DFT results

| Crystal | Space group | Case | Functional | Remark | Result |
|---|---|---|---|---|---|
| tetragonal intermetallic MgCdPt<sub>2</sub>In<sub>2</sub> | P-4m2 | - | PBEsol | - | average DOS within approximately ±0.2 eV of the Fermi level 0.410 states/eV per atom; shear modulus (VRH average) 22.75 GPa; VRH Young's modulus 63.34 GPa; C11 131.3 GPa; C12 81.86 GPa; C13 80.05 GPa |
| tetragonal intermetallic TiNb<sub>2</sub>Cr | P4/mmm | using the TiV<sub>2</sub>Cr cell parameters | WC | - | average DOS within approximately ±0.2 eV of the Fermi level 1.203 states/eV per atom; ⟨v<sub>F</sub>⟩ 4.273 10⁵ m/s |
| monoclinic intermetallic TaAu<sub>5</sub> | C2/m | at 6 GPa | LDA | - | average DOS within approximately ±0.2 eV of the Fermi level 0.434 states/eV per atom |
| hexagonal intermetallic Mg<sub>4</sub>IrPtIn<sub>2</sub> | P-6m2 | - | r²SCAN | - | average DOS within approximately ±0.2 eV of the Fermi level 0.497 states/eV per atom |
| hexagonal intermetallic Pt<sub>5</sub>In | P-62m | +1.6% (0001) biaxial strain | mBEEF | - | average DOS within approximately ±0.2 eV of the Fermi level 1.040 states/eV per atom; ΔE vs. the undeformed cell 5.728 meV per atom; average in-plane normal stress (+ tensile, − compressive) 3.653 GPa |
| rhombohedral Sn<sub>2</sub>GeSi<sub>2</sub> | R-3m | -0.8% (0001) biaxial strain | r²SCAN+SOC | - | average DOS within approximately ±0.2 eV of the Fermi level 0.110 states/eV per atom; ΔE vs. the undeformed cell 1.470 meV per atom; average in-plane normal stress (+ tensile, − compressive) -1.077 GPa |
| cubic PdGe (palladium germanide) | P2<sub>1</sub>3 | - | rMS-RPBEl | doubtful: the average over energy may be far from the value at the Fermi level itself, and can even change the other way | average DOS within approximately ±0.2 eV of the Fermi level 0.304 states/eV per atom |
| rhombohedral intermetallic Sc<sub>4</sub>PdNi<sub>2</sub>Cu | R-3m | +1% (10-10) biaxial strain, out-of-plane dimension fixed | r²SCAN+rVV10 | - | average DOS within approximately ±0.2 eV of the Fermi level 0.623 states/eV per atom; ΔE vs. the undeformed cell 2.699 meV per atom; average in-plane normal stress (+ tensile, − compressive) 2.501 GPa |